{"formula": "TmPt2Si", "sg": "Pnma", "xc": "r²SCAN", "plasma frequency [eV]": 3.0, "rms electron speed at EF [×10⁶ m/s]": 0.41, "density of states at the Fermi level for both spins [per eV per atom]": 0.35, "electron–phonon coupling constant λ": 0.42, "λtr": 0.43, "phonon energy at which the cumulative transport electron-phonon coupling reaches half its total [meV]": 10}
{"formula": "ullmannite-type NiSbSe", "xc": "r²SCAN", "plasma frequency [eV]": 2.9, "rms electron speed at EF [×10⁶ m/s]": 0.34, "electron–phonon coupling-weighted log-average phonon energy ħω_log [meV]": 16, "λ-weighted rms phonon frequency √⟨ω²⟩ [meV]": 19, "λ⟨ω²⟩ [meV²]": 94, "phonon energy at which the cumulative electron-phonon coupling λ(ω) reaches half its total [meV]": 17}
{"formula": "YNiGa2", "sg": "Cmcm", "xc": "r²SCAN", "plasma frequency [eV]": 4.0, "rms electron speed at EF [×10⁶ m/s]": 0.55, "electron–phonon coupling-weighted log-average phonon energy ħω_log [meV]": 15, "λ-weighted rms phonon frequency √⟨ω²⟩ [meV]": 17, "λ⟨ω²⟩ [meV²]": 87, "phonon energy at which the cumulative electron-phonon coupling λ(ω) reaches half its total [meV]": 15}
{"formula": "hexagonal Zr₄InSnC₂", "sg": "P6̄m2, #187", "xc": "r²SCAN", "plasma frequency [eV]": 3.9, "rms electron speed at EF [×10⁶ m/s]": 0.58, "density of states at the Fermi level for both spins [per eV per atom]": 0.31, "electron–phonon coupling constant λ": 0.28, "λtr": 0.30, "phonon energy at which the cumulative transport electron-phonon coupling reaches half its total [meV]": 21}
{"formula": "hcp Hf", "sg": "P63/mmc", "xc": "r²SCAN", "plasma frequency [eV]": 4.3, "rms electron speed at EF [×10⁶ m/s]": 0.51, "density of states at the Fermi level for both spins [per eV per atom]": 0.60, "electron–phonon coupling constant λ": 0.40, "λtr": 0.44, "phonon energy at which the cumulative transport electron-phonon coupling reaches half its total [meV]": 11, "measured": "electron–phonon coupling constant = 0.34 (by McMillan's formula)"}
{"formula": "tetragonal La₂ZrPd₉", "sg": "P4/mmm, #123", "xc": "r²SCAN", "plasma frequency [eV]": 3.9, "rms electron speed at EF [×10⁶ m/s]": 0.65, "electron–phonon coupling-weighted log-average phonon energy ħω_log [meV]": 13, "λ-weighted rms phonon frequency √⟨ω²⟩ [meV]": 15, "λ⟨ω²⟩ [meV²]": 30, "phonon energy at which the cumulative electron-phonon coupling λ(ω) reaches half its total [meV]": 14}
{"formula": "NbCu2", "sg": "P6/mmm", "xc": "r²SCAN", "plasma frequency [eV]": 4.8, "rms electron speed at EF [×10⁶ m/s]": 0.69, "electron–phonon coupling-weighted log-average phonon energy ħω_log [meV]": 20, "λ-weighted rms phonon frequency √⟨ω²⟩ [meV]": 22, "λ⟨ω²⟩ [meV²]": 90, "phonon energy at which the cumulative electron-phonon coupling λ(ω) reaches half its total [meV]": 21}
{"formula": "trigonal SrY₂Se₃", "sg": "P3̄m1, #164", "xc": "r²SCAN", "ħω_p,a [eV]": 3.6, "ωp (E ∥ c) [eV]": 1.6}